First-principles data

Q: What does r²SCAN ΔSCF on r²SCAN+rVV10 geometries give for a surface Ru atom (bonded to 9 Ru, and to C of the adsorbate; 1.1 Å below the adsorbate-free surface's top heavy atom) beside reacted CF (split into CO (with O from the slab, on Ru) and F (on Ru)) on O-precovered Ru(0001) (0.25 ML, hcp sites, 2×2) (at a coverage of 0.99/nm²) (remark: its lab check passed, but had no case like this; other products may be lower)?
A: The Ru 3d5/2 binding energy (referenced to the Fermi level, calibrated to one measured line) is 279.84 eV, the ΔBE(Ru 3d5/2) vs. the substrate peak is -0.16 eV, the initial-state Ru 3d5/2 chemical shift referenced to the substrate signal is -0.32 eV and the final-state term of ΔE$_B$(Ru 3d5/2) relative to the substrate peak is 0.16 eV.

Task: estimate the RPBE ΔSCF on r²SCAN+rVV10 geometries result for a surface Ru atom (bonded to 6 Al and 4 Ru, and to Si of the adsorbate; 0.1 Å above the adsorbate-free surface's top heavy atom; one of 2 alike) beside intact adsorbed SiCl2 on clean RuAl(110) (at a coverage of 1.00/nm²) (remark: its lab check passed, but had no case like this; its calibration, in a metal, may not carry over; at best metastable, as a reacted form is lower).
Answer: Ru 3d5/2 binding energy (referenced to the Fermi level, calibrated to one measured line) 278.81 eV